When a vacuum-separated Hf$_{0.5}$Zr$_{0.5}$O$_{2}$ (101) slab containing 6 cation planes and constructed from the tetragonal structure (space group P42/nmc) (indexed on a 3.6 × 3.6 × 5.2 Å cell, Hf and Zr in alternate planes, bare, doped with 2 Y for Hf and 1 O vacancy per 45 Å² cell, dopants in the middle layers) is calculated with r²SCAN on r²SCAN+rVV10 geometries (remark: not checked against measurements; the doped film is only metastable), the solution energy with chemical potentials set by bixbyite-type Y$_{2}$O$_{3}$ and m-HfO$_{2}$ is -0.210 eV per Y and the absolute change in vacuum-level offset upon doping is 0.47 eV.